Computed values

Q: What does r2SCAN meta-GGA give for monoclinic Ag2InF6 (P21/c)?
A: The elastic constant (C46) is -1.9 GPa.

Task: estimate the r2SCAN meta-GGA result for orthorhombic Sc6GeS4 (Cmcm).
Answer: elastic constant (C44) 28.8 GPa

Q: What does r2SCAN meta-GGA give for tetragonal Y5Al (P4/mmm)?
A: The elastic constant (C66) is 19.3 GPa.

Q: What does r2SCAN+U give for AgNi2IrO6 (R3) (remark: elastically unstable)?
A: The elastic constant (C44) is -8.1 GPa and the elastic constant (C14) is 40.7 GPa.

Q: What does r2SCAN meta-GGA give for orthorhombic Nb4VW3 (Pmmm)?
A: The elastic constant (C55) is 41.7 GPa.

Task: estimate the r2SCAN meta-GGA result for tetragonal LaNiGeN (P4/nmm).
Answer: elastic constant (C66) 70.3 GPa

Task: estimate the r2SCAN meta-GGA result for Sr2MgPd4Sn3 (P-4m2).
Answer: elastic constant (C44) 6.9 GPa

Task: estimate the r2SCAN meta-GGA result for marcasite cobalt disulphide.
Answer: elastic constant (C55) 23.3 GPa

Task: estimate the r2SCAN+rVV10 result for trigonal Ta2CSe2 (P-3m1).
Answer: elastic constant (C44) 20.1 GPa and elastic constant (C14) -0.3 GPa

Q: What does r2SCAN+U give for rhombohedral Ba3NiO4 (R-3)?
A: The elastic constant (C15) is 1.2 GPa.

Q: What does r2SCAN meta-GGA give for tetragonal Ti3Fe4Ga (P4/mmm)?
A: The elastic constant (C33) is 169 GPa.

Q: What does r2SCAN meta-GGA give for SrYRh6B4 (Pmmm)?
A: The elastic constant (C11) is 370 GPa, the elastic constant (C12) is 131 GPa and the elastic constant (C13) is 129 GPa.

Task: estimate the r2SCAN meta-GGA result for rhombohedral La3Ni7Ru2 (R-3m).
Answer: elastic constant (C12) 116 GPa, elastic constant (C13) 85.4 GPa, elastic constant (C44) 46.5 GPa and elastic constant (C14) 2.1 GPa

Task: estimate the r2SCAN meta-GGA result for cubic TiVMn2 (Fm-3m).
Answer: elastic constant (C12) -6.5 GPa

Q: What does r2SCAN meta-GGA give for cubic Sc2AgSn (Fm-3m) (remark: elastically unstable)?
A: The elastic constant (C11) is 76.6 GPa, the elastic constant (C12) is 83.0 GPa and the elastic constant (C44) is 53.4 GPa.

Task: estimate the r2SCAN meta-GGA result for VInSn4 (P4/mcc).
Answer: elastic constant (C11) 102 GPa and elastic constant (C12) 15.3 GPa

Task: estimate the r2SCAN meta-GGA result for tetragonal V5W4Zn (P4/mmm).
Answer: elastic constant (C44) 49.3 GPa

Q: What does r2SCAN meta-GGA give for Cu2AlSnSe4 (I-42m)?
A: The elastic constant (C66) is 0.7 GPa.

Q: What does r2SCAN meta-GGA give for trigonal Mn2C (P-31m)?
A: The elastic constant (C11) is 280 GPa, the elastic constant (C12) is 135 GPa, the elastic constant (C13) is 94.0 GPa, the elastic constant (C33) is 274 GPa, the elastic constant (C44) is 57.1 GPa and the elastic constant (C15) is 15.6 GPa.

Q: What does r2SCAN+rVV10 give for SnVTe4 (C2/m)?
A: The elastic constant (C25) is -0.7 GPa.

Q: What does r2SCAN meta-GGA give for monoclinic V2CuAl (P21/m)?
A: The elastic constant (C46) is -1.5 GPa.

Task: estimate the r2SCAN meta-GGA result for tetragonal Sr2Ni4InAs3 (P-4m2).
Answer: elastic constant (C44) 42.7 GPa

Q: What does r2SCAN meta-GGA give for orthorhombic Sc6RhAu5 (Cmmm)?
A: The elastic constant (C66) is 26.8 GPa.

Q: What does r2SCAN meta-GGA give for La2CuZnO6 (R-3)?
A: The elastic constant (C15) is 5.9 GPa.

Q: What does r2SCAN meta-GGA give for Co2PdPtSi2 (P4mm)?
A: The elastic constant (C33) is 325 GPa and the elastic constant (C66) is 110 GPa.

Q: What does r2SCAN meta-GGA give for tetragonal Bi14WO24 (I4/m)?
A: The elastic constant (C66) is 44.7 GPa.

Task: estimate the r2SCAN meta-GGA result for FeAuO (Cm).
Answer: elastic constant (C22) 114 GPa

Q: What does r2SCAN meta-GGA give for rhombohedral Ti3RuSe6 (R-3)?
A: The elastic constant (C12) is 29.2 GPa and the elastic constant (C14) is -1.6 GPa.

Task: estimate the r2SCAN+rVV10 result for triclinic IrMoSe4 (P1).
Answer: elastic constant (C11) 175 GPa, elastic constant (C12) 16.0 GPa, elastic constant (C13) 44.6 GPa, elastic constant (C22) 42.2 GPa, elastic constant (C23) 25.5 GPa and elastic constant (C33) 147 GPa

Task: estimate the r2SCAN meta-GGA result for tetragonal VGa (P4/mmm).
Answer: elastic constant (C66) 22.0 GPa

Task: estimate the r2SCAN+rVV10 result for CoSn3Te (P21).
Answer: elastic constant (C25) -0.2 GPa

Task: estimate the r2SCAN meta-GGA result for Mg3MnPd4 (P4/mmm).
Answer: elastic constant (C66) 52.6 GPa